Calculations on RuAs4 in No. 23 (non-spin-polarized) with r2SCAN+rVV10 yield an enthalpy of formation of -0.16 eV per atom.